Simulation summary

HSE06 run on KAgSeO₄ in P31c, No. 159 finished: calculated least direct gap = 4.13 eV, calculated band gap with spin-orbit coupling = 3.70 eV
HSE06 run on C₁₀H₁₄MnO₉ in P-1, No. 2 finished: calculated least direct gap = 4.61 eV